intermetallic La2Au2CuPt3 (space group Cm, #8), -1.2% biaxial strain in the (001) plane; r2SCAN meta-GGA (remark: doubtful); mean density of states in a window of roughly ±0.2 eV centred on EF 0.309 states/eV per atom
MnPt7 (space group Cmmm); PET-OMat-S (machine-learned potential); incompressibility 192 GPa